DFT results

Formula	Space group	System	Method	Result
Sc2InSn3	I4_1/amd, no. 141	(1 1 4) surface	r2SCAN meta-GGA	surface energy per unit area 0.89 J/m2
Ti4Al5	I4/mmm, no. 139	-	r2SCAN meta-GGA	ΔH_f -0.39 eV atom⁻¹